{"formula": "VCrB4", "sg": "#47", "xc": "RPA@PBEsol", "remark": "doubtful: it includes the strain energy of another functional's geometry", "energy of mixing from VB2 and CrB2 in the P6/mmm structure [meV/atom]": -0.179}